We ran r2SCAN on Gd2SnH2 in I4/mmm and found that its volume-normalized absorption cross section of a small nanosphere in water (400–700 nm) is 13 μm²/μm³ and its volume-normalized absorption cross section of a small nanosphere in water (700–1350 nm) is 5.2 μm²/μm³.